First-principles data

tetragonal (P42/nmc) HfO2 with Al on 3.12% of the cation sites and H on 1.56% of the anion sites (stress-free, one quasi-random Hf31AlO63H cell) was studied in LDA (remark: not checked against measurements; the tetragonal cell is distorted, and is tetragonal only on average), where its shortest pseudocubic lattice parameter equals 4.999 Å, its middle pseudocubic lattice parameter equals 5.024 Å and its longest pseudocubic lattice constant equals 5.131 Å.